Calculated properties

PET-OMat-S (machine-learned potential) predicts that Co3ZnF8 [P2/m] has a lowest optical phonon frequency at Γ (imaginary shown as negative) of 53.71 cm⁻¹.
SevenNet-0 (machine-learned potential) predicts that Pb2PdHgO4 [P4/mmm] has a lowest optical phonon frequency at Γ (imaginary shown as negative) of -116.5 cm⁻¹.
rVV10 gives ordered AlTe₀.₂₅Se₀.₂₅S₀.₅ [P3m1, no. 156] a lowest optical phonon frequency at Γ (imaginary shown as negative) of 22.64 cm⁻¹.
EAM (force field) gives ordered Zr₀.₄Ti₀.₆ [R-3m, no. 166] a lowest optical phonon frequency at Γ (imaginary shown as negative) of 133.4 cm⁻¹.
GFN1-xTB (tight binding) gives a two-dimensional (2D) nanosheet of MoSe₂ (molybdenum(IV) selenide) (uniaxial ε = +1% along the shortest lattice translation) a lowest optical phonon frequency at Γ (imaginary shown as negative) of 138.6 cm⁻¹.
PET-OMat-S (machine-learned potential) predicts that a two-dimensional (2D) nanosheet of Bi₂SSeTe (isotropic in-plane strain of +1.5%) has a lowest optical phonon frequency at Γ (imaginary shown as negative) of 38.16 cm⁻¹.
DFT (LDA) predicts that ordered GaP₀.₇₅As₀.₂₅ [Amm2, no. 38] has a lowest optical phonon frequency at Γ (imaginary shown as negative) of 64.89 cm⁻¹.
DFT-PBEsol predicts that MgAgSb (magnesium silver antimonide) [F-43m, no. 216] (+2.4% (001) biaxial strain, out-of-plane dimension fixed) has a lowest optical phonon frequency at Γ (imaginary shown as negative) of 121.4 cm⁻¹.
PET-OMat-S (machine-learned potential) gives ordered Sn₀.₃Si₀.₇ [R3m, no. 160] ((0001) biaxial strain, ε = -1.6%) a lowest optical phonon frequency at Γ (imaginary shown as negative) of 44.89 cm⁻¹.
PET-OMat-S (machine-learned potential) predicts that Cd2Hg2S3Se [P3m1] (+1% biaxial strain in the (10-10) plane) has a lowest optical phonon frequency at Γ (imaginary shown as negative) of 24.50 cm⁻¹.
PET-OMat-S (machine-learned potential) predicts that La₂FeAlO₆ [I4/m, no. 87] has a lowest optical phonon frequency at Γ (imaginary shown as negative) of -71.71 cm⁻¹.
DFT-PBE gives ordered Ga₀.₅Al₀.₅Ni [Fm-3m, no. 225] a lowest optical phonon frequency at Γ (imaginary shown as negative) of 150.2 cm⁻¹.
MACE-MPA-0 (machine-learned potential) predicts that Au2CuSn3 [C2/m] has a lowest optical phonon frequency at Γ (imaginary shown as negative) of 23.70 cm⁻¹.
PET-OMAD-S (machine-learned potential) gives NbSi₇C₄Ge₄ [P3m1, no. 156] a lowest optical phonon frequency at Γ (imaginary shown as negative) of -63.22 cm⁻¹.
PBE+D3 predicts that ordered Cd₀.₅Hg₀.₅Se [P3m1, no. 156] ((11-20) biaxial strain, ε = -3%) has a lowest optical phonon frequency at Γ (imaginary shown as negative) of 18.73 cm⁻¹.
SevenNet-l3i5 (machine-learned potential) gives Cr₃NiAs₄ [P-3m1, no. 164] a lowest optical phonon frequency at Γ (imaginary shown as negative) of 82.88 cm⁻¹.
PET-OMat-S (machine-learned potential) gives Ba₂FeTaO₆ (barium iron tantalate) [P4/mmm, no. 123] (remark: not the ground state) a lowest optical phonon frequency at Γ (imaginary shown as negative) of 59.56 cm⁻¹.
MACE-MPA-0 (machine-learned potential) predicts that GaAlBP₃ [C222₁, no. 20] has a lowest optical phonon frequency at Γ (imaginary shown as negative) of 99.18 cm⁻¹.
SevenNet-l3i5 (machine-learned potential) gives LaYMn2O6 [P-3m1] a lowest optical phonon frequency at Γ (imaginary shown as negative) of 83.19 cm⁻¹.
PET-OMat-S (machine-learned potential) gives K2ClBr [R-3m] a lowest optical phonon frequency at Γ (imaginary shown as negative) of 77.70 cm⁻¹.
MACE-MPA-0 (machine-learned potential) predicts that FePdB [Cm, no. 8] has a lowest optical phonon frequency at Γ (imaginary shown as negative) of 78.66 cm⁻¹.
PET-OMAD-S+D3(BJ) (machine-learned potential) predicts that OsGe [P2₁3, no. 198] ((111) biaxial strain, ε = -0.8%) has a lowest optical phonon frequency at Γ (imaginary shown as negative) of 79.33 cm⁻¹.
SevenNet-0 (machine-learned potential) predicts that SrRu2As2 [I4/mmm] (-1% uniaxial strain along [100]) has a lowest optical phonon frequency at Γ (imaginary shown as negative) of 50.54 cm⁻¹.
DFT-PBEsol predicts that ordered Sc₀.₈In₀.₂N [R-3m, no. 166] has a lowest optical phonon frequency at Γ (imaginary shown as negative) of 100.4 cm⁻¹.